{"formula": "a layer of atomic H on the stepped Mo(321) surface", "case": "14.4 H atoms/nm²", "xc": "RPBE on rescaled rev-vdW-DF2 geometries", "remark": "the same calculation in rev-vdW-DF2 missed its lab check on pure metals", "mean adsorption energy per H atom (H taken from gaseous ½ H2, negative if exothermic) [eV]": -0.52}